MS2 run on body-centered cubic elemental tantalum finished: density of states within about 0.2 eV of the Fermi level = 1.294 states/eV per atom, mean Fermi velocity = 6.188 10⁵ m/s
DFT (LDA) run on trigonal TaMoN₂ in P3̄m1, lattice fixed to that of VMoN₂ finished: density of states within about 0.2 eV of the Fermi level = 0.332 states/eV per atom, mean Fermi velocity = 6.966 10⁵ m/s
DFT-PBEsol run on tetragonal Cs₂CuF₄ in I4/mmm, lattice fixed to that of Cs₂AgF₄ (remark: doubtful: the cells may be in different spin or electronic states, so their differences needn't come from the stated change) finished: density of states within about 0.2 eV of the Fermi level = 0.152 states/eV per atom
DFT-r2SCAN run on rhombohedral Si₅CGe₄ in R3m, -1% uniaxial deformation along [0001] finished: density of states within about 0.2 eV of the Fermi level = 0.052 states/eV per atom, energy relative to the unstrained cell = 1.306 meV/atom, uniaxial stress, positive in tension = -2.131 GPa